Calculated properties

aqueous conversion of [Co(C2O4)2(H2O)2]⁻ (octahedral, singlet, ligand bound by 4 carboxyl O) to [Co(C2O4)2(H2O)2]⁻ (octahedral, quintet, ligand bound by 4 carboxyl O), ligand, in any protonation state: oxalate / PBE0-D3(BJ)/SMD//B3LYP-D4 with no outer waters (remark: not checked against measurements) / standard Gibbs energy change at 25 °C 21.4 kJ/mol
aqueous conversion of [Co(C7H6N2)(OH)(H2O)3]⁺ (trigonal bipyramidal, quartet, ligand bound by 1 ring N, protonated at ring N) to [Co(C7H6N2)(OH)(H2O)2]⁺ (tetrahedral, quartet, ligand bound by 1 ring N, protonated at ring N), balanced by liquid water; ligand, in any protonation state: benzimidazole / PBE0-D3(BJ)/SMD//B3LYP-D4 with no outer waters (remark: not checked against measurements) / standard Gibbs energy change at 25 °C -3.3 kJ/mol
the aqueous conversion of [Cd(C2H8N2)2(H2O)2]²⁺ (distorted octahedral, singlet, ligand bound by 4 amine N) to [Cd(C2H8N2)2(H2O)]²⁺ (trigonal bipyramidal, singlet, ligand bound by 4 amine N), balanced by liquid water; ligand, in any protonation state: ethylenediamine / ωB97M-V/SMD//B3LYP-D4 with no outer waters (remark: not checked against measurements) / standard Gibbs energy change at 25 °C 0.7 kJ/mol
aqueous conversion of [Ca(SO4)(H2O)7] (square antiprismatic, singlet, ligand bound by 1 sulfuryl O) to [Ca(SO4)(H2O)5] (pentagonal bipyramidal, singlet, ligand bound by 2 sulfuryl O), balanced by liquid water; ligand, in any protonation state: sulfate / ωB97M-V/SMD//B3LYP-D4 with no outer waters (remark: not checked against measurements) / standard Gibbs energy change at 25 °C -12.7 kJ/mol
aqueous conversion of [Ce(SO3)(H2O)7]⁺ (capped square antiprismatic, doublet, ligand bound by 2 O) to [Ce(SO3)(H2O)6]⁺ (dodecahedral, doublet, ligand bound by 2 O), balanced by liquid water; ligand, in any protonation state: sulfite / ωB97M-V/SMD//B3LYP-D4 with no outer waters (remark: not checked against measurements) / standard Gibbs energy change at 25 °C 0.9 kJ/mol
the aqueous conversion of [Hf(H3SiO4)(OH)2(H2O)3]⁺ (distorted octahedral, singlet, ligand bound by 1 O, protonated at O ×3) to [Hf(H3SiO4)(OH)2(H2O)4]⁺ (pentagonal bipyramidal, singlet, ligand bound by 1 O, protonated at O ×3), balanced by liquid water; ligand, in any protonation state: silicate / LC-ωPBE-D3(BJ)/SMD//B3LYP-D4 with no outer waters (remark: not checked against measurements) / standard Gibbs energy change at 25 °C 25.3 kJ/mol
aqueous conversion of [WO(C2H4NO2)(OH)2(H2O)] (octahedral, doublet, ligand bound by 1 amine N and 1 carboxyl O) to [WO(C2H5NO2)(OH)3] (trigonal bipyramidal, doublet, ligand bound by 1 carboxyl O, protonated at amine N), balanced by liquid water; ligand, in any protonation state: glycinate / ωB97M-V/SMD//B3LYP-D4 with 12 explicit outer waters and a learned potential's vibrations (remark: not checked against measurements; unsure by about 10 kJ/mol) / standard Gibbs energy change at 25 °C 18.0 kJ/mol
aqueous conversion of [Mo(HPO4)(H2O)5]⁺ (octahedral, quartet, ligand bound by 1 phosphoryl O, protonated at phosphoryl O) to [Mo(H2PO4)(OH)(H2O)4]⁺ (octahedral, quartet, ligand bound by 1 phosphoryl O, protonated at phosphoryl O ×2), balanced by liquid water; ligand, in any protonation state: phosphate / ωB97M-V/SMD//B3LYP-D4 with 12 explicit outer waters and a learned potential's vibrations (remark: not checked against measurements; unsure by about 10 kJ/mol) / standard Gibbs energy change at 25 °C 7.0 kJ/mol
aqueous conversion of [Y(H3SiO4)(OH)(H2O)6]⁺ (square antiprismatic, singlet, ligand bound by 1 O, protonated at O ×3) to [Y(H3SiO4)(OH)(H2O)4]⁺ (octahedral, singlet, ligand bound by 1 O, protonated at O ×3), balanced by liquid water; ligand, in any protonation state: silicate / PBE0-D3(BJ)/SMD//B3LYP-D4 with no outer waters (remark: not checked against measurements) / standard Gibbs energy change at 25 °C 4.8 kJ/mol
aqueous conversion of [Ru(C3H2O4)2(OH)(H2O)]²⁻ (octahedral, doublet, ligand bound by 4 carboxyl O) to [Ru(C3H2O4)2(OH)(H2O)2]²⁻ (octahedral, doublet, ligand bound by 3 carboxyl O), balanced by liquid water; ligand, in any protonation state: malonate / r²SCAN-D4/SMD//B3LYP-D4 with no outer waters (remark: not checked against measurements) / standard Gibbs energy change at 25 °C 21.1 kJ/mol
aqueous conversion of [In(C3H7NO2)(OH)(H2O)4]²⁺ (octahedral, singlet, ligand bound by 1 carboxyl O, protonated at amine N) to [In(C3H7NO2)(OH)(H2O)5]²⁺ (pentagonal bipyramidal, singlet, ligand bound by 1 carboxyl O, protonated at amine N), balanced by liquid water; ligand, in any protonation state: L-alaninate / PBE0-D3(BJ)/SMD//B3LYP-D4 with no outer waters (remark: not checked against measurements) / standard Gibbs energy change at 25 °C 27.8 kJ/mol
aqueous conversion of [Sr(C10H12N2O8)(H2O)3]²⁻ (tricapped trigonal prismatic, singlet, ligand bound by 2 amine N and 4 carboxyl O) to [Sr(C10H12N2O8)(H2O)]²⁻ (pentagonal bipyramidal, singlet, ligand bound by 2 amine N and 4 carboxyl O), balanced by liquid water; ligand, in any protonation state: ethylenediaminetetraacetate / r²SCAN-D4/SMD//B3LYP-D4 with no outer waters (remark: not checked against measurements) / standard Gibbs energy change at 25 °C -11.8 kJ/mol
aqueous conversion of [Co(CH2N5)(CH3N5)(OH)(H2O)3]⁺ (octahedral, singlet, ligand bound by 2 ring N, protonated at ring N) to [Co(CH2N5)2(H2O)4]⁺ (octahedral, quintet, ligand bound by 2 ring N), balanced by liquid water; ligand, in any protonation state: 5-aminotetrazolate / ωB97M-V/SMD//B3LYP-D4 with 12 explicit outer waters and a learned potential's vibrations (remark: not checked against measurements; unsure by about 10 kJ/mol) / standard Gibbs energy change at 25 °C 17.0 kJ/mol
the aqueous conversion of [MoO(C2O4)(OH)(H2O)2] (distorted octahedral, doublet, ligand bound by 2 carboxyl O) to [MoO(C2HO4)(OH)2(H2O)2] (octahedral, doublet, ligand bound by 1 carboxyl O, protonated at carboxyl O), balanced by liquid water; ligand, in any protonation state: oxalate / PBE0-D3(BJ)/SMD//B3LYP-D4 with no outer waters (remark: not checked against measurements) / standard Gibbs energy change at 25 °C 27.4 kJ/mol
aqueous conversion of [La(HSO4)(H2O)7]²⁺ (square antiprismatic, singlet, ligand bound by 1 sulfuryl O, protonated at sulfuryl O) to [La(HSO4)(H2O)8]²⁺ (tricapped trigonal prismatic, singlet, ligand bound by 1 sulfuryl O, protonated at sulfuryl O), balanced by liquid water; ligand, in any protonation state: sulfate / ωB97M-V/SMD//B3LYP-D4 with no outer waters (remark: not checked against measurements) / standard Gibbs energy change at 25 °C 1.9 kJ/mol
aqueous conversion of [Bi(C2H3O2)(OH)(H2O)4]⁺ (pentagonal pyramidal, singlet, ligand bound by 1 carboxyl O) to [Bi(C2H3O2)(OH)(H2O)3]⁺ (pentagonal pyramidal, singlet, ligand bound by 2 carboxyl O), balanced by liquid water; ligand, in any protonation state: acetate / PBE0-D3(BJ)/SMD//B3LYP-D4 with no outer waters (remark: not checked against measurements) / standard Gibbs energy change at 25 °C -11.2 kJ/mol
the aqueous conversion of [Ce(C2H5NO2)2(OH)2(H2O)4]²⁺ (dodecahedral, singlet, ligand bound by 2 carboxyl O, protonated at amine N ×2) to [CeO(C2H5NO2)2(H2O)3]²⁺ (octahedral, singlet, ligand bound by 2 carboxyl O, protonated at amine N ×2), balanced by liquid water; ligand, in any protonation state: glycinate / PBE0-D3(BJ)/SMD//B3LYP-D4 with no outer waters (remark: not checked against measurements) / standard Gibbs energy change at 25 °C -4.0 kJ/mol
aqueous conversion of [Ni(C3H4N2)2(OH)(H2O)3]⁺ (octahedral, triplet, ligand bound by 2 ring N, protonated at ring N ×2) to [Ni(C3H4N2)2(OH)(H2O)]⁺ (square planar, singlet, ligand bound by 2 ring N, protonated at ring N ×2), balanced by liquid water; ligand, in any protonation state: pyrazole / PBE0-D3(BJ)/SMD//B3LYP-D4 with no outer waters (remark: not checked against measurements) / standard Gibbs energy change at 25 °C 65.6 kJ/mol
the aqueous conversion of [Zn(C6H12NO4)(H2O)2]⁺ (distorted octahedral, singlet, ligand bound by 2 alcohol OH, 1 amine N and 1 carboxyl O, protonated at coordinated alcohol O ×2) to [Zn(C6H12NO4)(H2O)3]⁺ (octahedral, singlet, ligand bound by 1 alcohol OH, 1 amine N and 1 carboxyl O, protonated at alcohol O and coordinated alcohol O), balanced by liquid water; ligand, in any protonation state: bicinate / PBE0-D3(BJ)/SMD//B3LYP-D4 with no outer waters (remark: not checked against measurements) / standard Gibbs energy change at 25 °C 20.7 kJ/mol
the aqueous conversion of [Bi(C6H5O2)(H2O)6]²⁺ (distorted pentagonal bipyramidal, singlet, ligand bound by 1 phenolic O, protonated at phenolic O) to [Bi(C6H5O2)(H2O)4]²⁺ (pentagonal pyramidal, singlet, ligand bound by 1 phenolic O and 1 phenolic OH, protonated at coordinated phenolic O), balanced by liquid water; ligand, in any protonation state: catecholate / r²SCAN-D4/SMD//B3LYP-D4 with no outer waters (remark: not checked against measurements) / standard Gibbs energy change at 25 °C -8.5 kJ/mol
aqueous conversion of [Cr(SO4)2(H2O)4]⁻ (octahedral, quartet, ligand bound by 2 sulfuryl O) to [Cr(SO4)2(H2O)3]⁻ (octahedral, quartet, ligand bound by 3 sulfuryl O), balanced by liquid water; ligand, in any protonation state: sulfate / ωB97M-V/SMD//B3LYP-D4 with no outer waters (remark: not checked against measurements) / standard Gibbs energy change at 25 °C 3.4 kJ/mol
aqueous conversion of [Y(NO3)(OH)(H2O)5]⁺ (dodecahedral, singlet, ligand bound by 2 O) to [Y(NO3)(OH)(H2O)7]⁺ (capped square antiprismatic, singlet, ligand bound by 1 O), balanced by liquid water; ligand, in any protonation state: nitrate / ωB97M-V/SMD//B3LYP-D4 with 12 explicit outer waters and a learned potential's vibrations (remark: not checked against measurements; unsure by about 10 kJ/mol) / standard Gibbs energy change at 25 °C 33.0 kJ/mol
aqueous conversion of [Ce(C6H6NO6)(H2O)5] (distorted capped square antiprismatic, doublet, ligand bound by 1 amine N and 3 carboxyl O) to [Ce(C6H6NO6)(H2O)2] (trigonal prismatic, doublet, ligand bound by 1 amine N and 3 carboxyl O), balanced by liquid water; ligand, in any protonation state: nitrilotriacetate / PBE0-D3(BJ)/SMD//B3LYP-D4 with no outer waters (remark: not checked against measurements) / standard Gibbs energy change at 25 °C -6.4 kJ/mol
aqueous conversion of [Sr(C5H7O2)(OH)(H2O)5] (distorted dodecahedral, singlet, ligand bound by 2 carbonyl O) to [Sr(C5H7O2)(OH)(H2O)4] (capped trigonal prismatic, singlet, ligand bound by 2 carbonyl O), balanced by liquid water; ligand, in any protonation state: acetylacetonate / ωB97M-V/SMD//B3LYP-D4 with no outer waters (remark: not checked against measurements) / standard Gibbs energy change at 25 °C 0.1 kJ/mol
aqueous conversion of [Cu(C6H6NO6)(H2O)2]⁻ (octahedral, doublet, ligand bound by 1 amine N and 3 carboxyl O) to [Cu(C6H6NO6)(H2O)2]⁻ (square pyramidal, doublet, ligand bound by 1 amine N and 2 carboxyl O), ligand, in any protonation state: nitrilotriacetate / r²SCAN-D4/SMD//B3LYP-D4 with no outer waters (remark: not checked against measurements) / standard Gibbs energy change at 25 °C 10.3 kJ/mol
the aqueous conversion of [Ca(C2H4NO2)(OH)(H2O)5] (capped trigonal prismatic, singlet, ligand bound by 1 carboxyl O) to [Ca(C2H4NO2)(OH)(H2O)4] (octahedral, singlet, ligand bound by 1 carboxyl O), balanced by liquid water; ligand, in any protonation state: glycinate / PBE0-D3(BJ)/SMD//B3LYP-D4 with no outer waters (remark: not checked against measurements) / standard Gibbs energy change at 25 °C 9.2 kJ/mol
aqueous conversion of [Zr(C4H5NO4)(OH)2(H2O)2] (distorted pentagonal bipyramidal, singlet, ligand bound by 1 amine N and 2 carboxyl O) to [Zr(C4H5NO4)(OH)2(H2O)] (octahedral, singlet, ligand bound by 1 amine N and 2 carboxyl O), balanced by liquid water; ligand, in any protonation state: L-aspartate / ωB97M-V/SMD//B3LYP-D4 with no outer waters (remark: not checked against measurements) / standard Gibbs energy change at 25 °C -1.4 kJ/mol
aqueous conversion of [SnI(H2O)5]⁺ (pentagonal pyramidal, singlet) to [SnI(H2O)2]⁺ (trigonal pyramidal, singlet), balancing H2O in the liquid state / ωB97M-V/SMD//B3LYP-D4 with no outer waters (remark: not checked against measurements; a structure keeps a stray imaginary mode) / standard Gibbs energy change at 25 °C -13.2 kJ/mol
aqueous conversion of [CeF4(H2O)3]⁻ (capped trigonal prismatic, doublet) to [CeF4(H2O)2]⁻ (octahedral, doublet), balancing H2O in the liquid state / ωB97M-V/SMD//B3LYP-D4 with 12 explicit outer waters and a learned potential's vibrations (remark: not checked against measurements; unsure by about 10 kJ/mol) / standard Gibbs energy change at 25 °C 12.0 kJ/mol
aqueous conversion of [La(SO4)(OH)(H2O)6] (distorted dodecahedral, singlet, ligand bound by 1 sulfuryl O) to [La(SO4)(OH)(H2O)3] (octahedral, singlet, ligand bound by 2 sulfuryl O), balanced by liquid water; ligand, in any protonation state: sulfate / PBE0-D3(BJ)/SMD//B3LYP-D4 with no outer waters (remark: not checked against measurements) / standard Gibbs energy change at 25 °C -5.7 kJ/mol
aqueous conversion of [SiO(C7H4O3)(OH)2]²⁻ (tetrahedral, singlet, ligand bound by 1 phenolic O) to [Si(C7H4O3)(OH)4]²⁻ (trigonal bipyramidal, singlet, ligand bound by 1 phenolic O), balanced by liquid water; ligand, in any protonation state: salicylate / LC-ωPBE-D3(BJ)/SMD//B3LYP-D4 with no outer waters (remark: not checked against measurements) / standard Gibbs energy change at 25 °C 12.7 kJ/mol
the aqueous conversion of [VO(SO4)(H2O)4] (distorted octahedral, doublet, ligand bound by 1 sulfuryl O) to [VO(SO4)(H2O)2] (square pyramidal, doublet, ligand bound by 2 sulfuryl O), balanced by liquid water; ligand, in any protonation state: sulfate / ωB97M-V/SMD//B3LYP-D4 with no outer waters (remark: not checked against measurements) / standard Gibbs energy change at 25 °C 2.7 kJ/mol